First-principles data

* bare TiN(100), surface Ti atom (bonded to 5 N, and to Br of the adsorbate; level with the adsorbate-free surface's top heavy atom) beside reacted HBr (split into Br (on Ti) and H (on Ti)), coverage 0.86 per nm²: r²SCAN+rVV10 (remark: other products may be lower) min. Ti-N bond distance 2.13 angstrom, maximum Ti–N bond length 2.17 angstrom, Ti–Br bond length to the adsorbate 2.52 angstrom